Compound  Symmetry  Case  Functional  Remark  Isotropic part of the ²⁵Mg hyperfine tensor [MHz]  Anisotropic ²⁵Mg hyperfine coupling constant b (A∥ = a + 2b) [MHz]
4H-silicon carbide  -  point defect Mg_Si, 4H polytype, charge -1, spin 1/2, on the quasi-cubic site of Si, about Cs symmetry, nucleus: Mg with 4 C at 2.06 to 2.18 Å, part of the defect, 2.18 Å from the atom with the most spin  DD-PBE0 on HSE06 geometries  the isotropic part lacks core polarization  6.17  -2.79
InGaZnO4  P2/m  Mg on Zn's site next to a vacancy of Zn, Ga and Zn ordered in rows, charge -1, spin 1/2, about C1 symmetry, nucleus: Mg with 5 O at 1.98 to 2.09 Å, part of the defect, 4.02 Å from the atom with the most spin  HSE06  this charge is never the stable one; the isotropic part lacks core polarization  0.02  -0.06
alpha-quartz SiO2  P3221  As on Si's site next to Mg on Si's site, charge 0, spin 1/2, about C1 symmetry, nucleus: Mg with 4 O at 1.81 to 1.92 Å, part of the defect, 1.9 Å from the atom with the most spin  r2SCAN on HSE06 geometries  HSE06, which gave the structure, may spread the hole too far; the isotropic part lacks core polarization  3.98  0.14
magnesium oxide  -  point defect P_O, charge 0, spin 1/2, about D3d symmetry, nucleus: Mg with 6 O at 2.09 to 2.12 Å, 3.61 Å from the atom with the most spin, mean of 2 alike  PBEsol on HSE06 geometries  the isotropic part lacks core polarization  0.46  -0.09
C  Fd-3m  Mg on C's site, charge -1, spin 1/2, about C3v symmetry, nucleus: Mg with 12 C at 1.83 to 2.57 Å, part of the defect, 1.88 Å from the atom with the most spin  HSE06  the isotropic part lacks core polarization  10.1  -7.23
beta-silicon nitride  P6_3/m  Mg_Si-O_N associate, charge +1, spin 1, on the N site with 3 Si at a mean 1.74 Å, about C1 symmetry, nucleus: Mg with 3 N at 1.90 to 2.01 Å and 1 O at 1.94 Å, part of the defect, 1.97 Å from the atom with the most spin  HSE06  the isotropic part lacks core polarization  3.26  -0.07